First-principles data

We ran r2SCAN+rVV10 on a single Cu adatom on Sn-substituted W(110) (Sn in 1/4 of the top layer) (remark: the added element's arrangement is assumed) and found that its d_TS(ad–W), shortest, lowest-barrier hop is 2.39 Å, its perpendicular height at the transition state for the most favourable hop, referenced to the clean surface's highest atom is 1.68 Å, its Bader charge at the transition state for the most favourable hop is -0.11 e and its adatom local spin magnetic moment, magnitude, by Hirshfeld analysis at the saddle of the minimum-barrier hop is 0.00 μB.